Simulation summary

Ti₂TaSn₂C₂ (P3̄m1) by r²SCAN -> ΔEf -0.65 eV atom⁻¹
HfTa2C3 (Immm), (010) surface by r²SCAN -> electron work function 3.34 eV
Ca₂₄CuMg₇O₃₂ (Fmmm) by PBE0 (remark: the magnetic order is undecided) -> highest magnetic moment on any atom 0.74 Bohr magnetons, μ0M 0.01 T
Ca₂ThO₃ (P6₃/mmc) by r²SCAN -> net magnetization 0.00 Bohr magnetons per atom
LaMnSb₂ (P4/nmm) by r²SCAN (remark: the magnetic order is undecided) -> highest magnetic moment on any atom 4.17 Bohr magnetons, μ0M 0.00 T, absolute value of the spin polarization at EF 0.00 %, magnetic energy difference ΔE = E_other − EFM (lowest-energy other order) -1 meV per magnetic atom
cubic strontium chromite by r2SCAN+U -> ΔEf -2.62 eV atom⁻¹
In₂Ti₆N₇ (P3̄m1) by r²SCAN -> net magnetization 0.00 Bohr magnetons per atom
Ni35IrTe24 (Pm), (010) surface by r²SCAN -> γ_surf 0.84 J m⁻²